Formula & Space group & Case & Method & Remark & Result \\
\hline
tetragonal Heusler Rh$_2$FeSb & - & - & r2SCAN & - & D$_{calc}$ 10.71 g/cc; formation energy with respect to competing phases 115 meV atom⁻¹; cohesive energy of the solid 4.79 eV atom⁻¹; DOS at E$_F$ 0.49 per eV per atom \\
ZnAl$_3$O$_5$ & P2$_1$/c & - & r2SCAN & - & mean atomic volume 9.2 Å³/atom \\
Cu15O12(AsO4)2 & P-1 & - & r2SCAN & - & net magnetization 0.00 μB per atom \\
CaAl2C2 & P-3m1 & ion: Ca, by: vacancy, directions: 1 & r2SCAN (on a learned potential's structures, which DFT didn't relax again where its forces were small, with any size correction from that potential's own relaxations) & - & Ca vacancy migration barrier along the lowest-energy path 2.78 eV \\
CaHfO & Cmcm & - & r2SCAN & the magnetic order is undecided & net magnetization 0.01 μB per atom \\
CaRu2Se5 & Cmc21 & - & r2SCAN & - & net magnetization 0.00 μB per atom \\
Mn$_3$CoP$_3$ & C2/m & - & r2SCAN+rVV10 & - & mean atomic volume 13.0 Å³/atom \\
TiCu3Au2 & Pmm2 & - & r2SCAN & - & net magnetization 0.05 μB per atom \\
MnFe$_2$B$_2$ & P4/mbm & - & r2SCAN & - & maximum local magnetic moment 2.85 μB; μ$_{0M}$ 1.82 T; absolute DOS spin polarization at E$_F$ 71 %; energy of the lowest non-ferromagnetic order relative to the ferromagnetic state 103 meV per magnetic atom \\
YAgOTe & P4/nmm & - & HSE06 & - & calculated band gap 2.10 eV \\
CsAg & Pm-3m & (321) surface & r2SCAN & - & specific surface energy 0.09 J m⁻² \\
SrAg2As2O7 & P1 & - & r2SCAN & - & formation energy from the elements -1.44 eV atom⁻¹ \\
Mo$_2$Si$_2$O$_7$ & C2/m & double counting: following, bands: r2scan, kelvin: 600 & r2SCAN+DMFT at 600 K, paramagnetic & - & DMFT band gap in the paramagnetic phase 2.4 eV; max. long-lived local moment m$_z$ (DMFT, PM phase) 2.84 μB; largest instantaneous local magnetic moment along one axis from DMFT 2.98 μB \\
Cu$_3$GeO$_5$ & P6$_3$/mmc & - & r2SCAN & - & formation energy from the elements -0.83 eV atom⁻¹ \\
YNi9In2 & P4/mbm & - & r2SCAN & - & shear modulus 69 GPa; modulus of elasticity 181 GPa \\
Fe2Pd3CuAl6 & P-3m1 & (01-14) surface & r2SCAN & - & vacuum work function 4.75 eV \\